First-principles data

a-SiO2 (4.1 OH/nm²), reaction O-H* + Mo(NMe2)4 → O-Mo(NMe2)3* + HNMe2 (Mo(NMe2)4 = tetrakis(dimethylamido)molybdenum) at a full inhibitor layer of acetic acid (bound by AcOH + OH* → C2H3O2* + H2O; 3.4 per nm²), less one molecule per cell,, 1.45 nm² supercell, gas pressure 10 Pa by transition-state theory on optB88-vdW//r2SCAN+rVV10 (remark: not checked against measurements; from a constrained structure, not a true saddle; one patch of a glass that a learned potential made; the slab has a lower form; with estimated vibrations) => base-10 logarithm of the per-site net rate in s⁻¹ at 150 °C, assuming no competing reactions 4.1, base-10 logarithm of the per-site net rate in s⁻¹ at 250 °C, assuming no competing reactions 3.2, base-10 logarithm of the per-site net rate in s⁻¹ at 350 °C, assuming no competing reactions 2.0